Calculated properties

With r2SCAN+rVV10, we obtain for a single Cu adatom at a B-type step on Cu(111) with Mn in every other edge site (remark: this method missed its lab check on barriers; the added element's arrangement is assumed) a diffusion barrier for hops on the terrace above the step of 0.079 eV, a migration barrier along the step bottom, by hopping of 0.555 eV, an activation energy for hopping down over the step edge, starting at the upper edge of 0.670 eV, an ES barrier for descent by hopping, E_saddle(step) − E_saddle(terrace) of 0.474 eV, an exchange barrier for interlayer transport down the step, measured from the upper-edge site of 0.121 eV and an EES (exchange), descent saddle relative to terrace saddle of -0.075 eV.